First-principles data

Task: estimate the one-shot HSE06 on r2SCAN+rVV10 orbitals and geometries result for an unsupported (112) thin film of I41/amd anatase TiO2 with a thickness of 6 metal-atom layers (after adsorption of 3 HF per 29 Å² on each of the two surfaces) (remark: not checked against measurements; some molecules are loosely bound and turn easily; sensitive to the arrangement of H; one-shot gaps come out too wide in this compound; the k-mesh can miss a band edge).
Answer: electron affinity (mean of both faces) 4.48 eV and calculated band gap (counting any surface states) 4.34 eV

Q: What does one-shot HSE06 on r2SCAN+rVV10 orbitals and geometries give for a free-standing (100) film of 6 cation layers cut from antipolar orthorhombic (Pbca) ZrO2 (indexed on a 10.1 × 5.3 × 5.1 Å cell, with 2 × (O replaced by NH) on each face per 27 Å² cell) (remark: not checked against measurements; sensitive to the arrangement of H; the k-mesh can miss a band edge)?
A: The electron affinity (from the bulk band edge, mean of both faces) is 1.48 eV.

Task: estimate the r2SCAN+rVV10 result for a free-standing (011) slab of polar orthorhombic (Pca21) HfO2 with 4 cation layers (polarization along c, 1 F⁻ adsorbed on the positive surface and 1 O replaced by F on the negative surface per 37 Å² cell) (remark: not checked against measurements; the k-mesh can miss a band edge).
Answer: electron affinity (from the bulk band edge, polarization's positive face) 3.63 eV and electron affinity (from the bulk band edge, polarization's negative face) 1.74 eV

Q: What does r2SCAN+rVV10 give for a vacuum-separated Hf0.5Zr0.5O2 (101) slab containing 5 cation planes and constructed from the tetragonal structure (space group P42/nmc) (indexed with a = 3.6 Å, b = 3.6 Å, c = 5.2 Å, alternating Hf/Zr layers, coverage of 3 HCl per 45 Å² surface cell on each side) (remark: not checked against measurements; it may have no barrier to the lower form; sensitive to the arrangement of H; only metastable; the k-mesh can miss a band edge)?
A: The electron affinity (from the bulk band edge, face with the higher vacuum level) is 4.10 eV and the electron affinity (from the bulk band edge, face with the lower vacuum level) is 3.73 eV.